Simulation summary

When Cs2SiAs2 [#72] is calculated with DFT-HSE06, the calculated electronic band gap is 1.8 eV.